Computed values

| compound | symmetry | theory | result |
|---|---|---|---|
| In4NAs2P | P3m1 | PET-MAD-S 1.6 (machine-learned potential) | elastic constant C44 24.64 GPa; Poisson's ratio (Hill average) 0.320; Vickers hardness (empirical estimate) 4.270 GPa; longitudinal speed of sound in a polycrystal 4.362 km/s; transverse speed of sound in a polycrystal 2.245 km/s; elastic Debye temperature 258.8 K |
| monoclinic Sn₇Ge₆Si₃ | Pm | PBEsol | formation energy 0.09 eV/atom |